Calculations on the (100) surface of Ag3Mn(NO3)F6 (P1) with DFT-r2SCAN (remark: may be polar) yield a surface energy per unit area of 0.32 J m⁻².
With DFT-r2SCAN, we obtain for the (210) surface of Ti2NbV (Fm-3m) a surface energy per unit area of 2.05 J m⁻².